DFT results

formula, space group, method, computed Eg [eV]
Bi2SiO8S, I-4, r2SCAN+rVV10, 3.58
strontium tin selenide Sr2SnSe4, Ama2, HSE, 2.87
potassium copper oxide KCu3O4, P4/mmm, r²SCAN, 0.54
neptunium vanadium oxide NpV2O6, C2/m, HSE, 2.65
MoTaZr6Sr8O24, P-1, HSE, 1.73
Y4Bi4AuRhSn6O28, P1, r2SCANh, 1.63
rhombohedral BiBaO3, R-3, HSE, 0.76
tungsten molybdenum telluride WMo2Te6, P2_1/m, HSE, 0.00
hafnium tantalum germanide Hf2TaGe2, P4/mbm, r²SCAN, 0.00
MgLa2GeO6, R-3, HSE, 5.99
GeNF, P-3m1, DD-RSH-CAM with spin-orbit coupling, 6.29
Cs4Ge4Ta2O15, R-3m, HSE, 4.77
MgZn3N4H8F4, P1, HSE, 4.98
InFe15GdSi15O48, P1, r2SCAN+U, 2.24
scandium zirconium tungsten nitride Sc2Zr3WN6, C2/m, r²SCAN, 0.00
radium cadmium zinc selenide RaCd18Zn17Se36, P-4m2, HSEsol, 1.72